First-principles data

Crystal, Space group, Functional, Result
Cs2ZnVS4, Fddd, r2SCAN+rVV10, electron mass (along b) 11 m_e; electron mass (along a) 11 m_e
Ba3O2(PO4), Cm, DFT (r2SCAN), electron mass (along c) 3.7 m_e
Mg3Mn3O4(BO3)2, P1, r2SCAN+U, electron mass (at 7° from b) 4.0 m_e; electron mass (at 20° from a) 5.6 m_e; electron mass (at 18° from the normal to the ab plane) 17 m_e
Sn3S4, C2/m, r2SCAN+rVV10, electron mass (at 5° from c) 0.091 m_e; electron mass (along b) 0.34 m_e; electron mass (at 5° from the normal to the bc plane) 1.2 m_e
NaIn5Br6, C2/m, r2SCAN+rVV10, electron mass (at 4° from [10−1]) 0.25 m_e; electron mass (along b) 0.59 m_e; electron mass (at 2° from [101]) 1.2 m_e
LaMg3Bi3, P6_3/m, r2SCAN+rVV10, electron mass (in the ab plane) 2.8 m_e; electron mass (along c) 0.27 m_e
ordered LiInTe0.5Se1.5, C2, r2SCAN+rVV10, electron mass (at 11° from [10−1]) 0.24 m_e; electron mass (along b) 0.25 m_e; electron mass (at 30° from the normal to the ab plane) 0.28 m_e
SrAlSb2, C2/c, r2SCAN+rVV10, electron mass (at 22° from the normal to the bc plane) 0.13 m_e; electron mass (at 7° from [10−1]) 2.2 m_e; electron mass (along b) 2.5 m_e